DFT results

zinc blende InP, gold incorporated on the indium sublattice (AuIn)
functional: r²SCAN+rVV10
shortest Au–P bond length, q = 0: 2.41 Å
displacement of Au from the lattice site in charge state 0: 0.09 Å
shortest Au–P bond length, q = -1: 2.42 Å
displacement of Au from the lattice site in charge state -1: 0.03 Å
shortest Au–P bond length, q = -2: 2.42 Å
displacement of Au from the lattice site in charge state -2: 0.02 Å